formula; system; theory; remark; energy change from the isolated neutral dangling bond and gaseous H₂O to the initial state [eV]; transition-state energy relative to the isolated neutral dangling bond and gas-phase H₂O [eV]; EFS relative to neutral DB + H₂O(g) [eV]
Ge dangling bond with mixed back-bonding (two Si, one Ge) near SiO₂-covered relaxed Si₀.₅Ge₀.₅(001); 1.4 Å into the Si0.5Ge0.5 from interface 1, total charge 0, reaction: Ge• + H2O → Ge-OH + H; LC-ωPBE; "one path at one site in one model; the released atom ends up bonded, not free; not checked against measurements"; 0.20; 1.93; 0.91